crystal  symmetry  case  method  result
tetragonal MgTi₄Ni₅Pd₁₀  P4/m, tetragonal  -  r²SCAN  mean atomic volume 14 Å³/atom
cubic CrGa₄(411)  Im-3m, cubic  without spin polarization  r²SCAN  surface energy σ 1.7 J/m2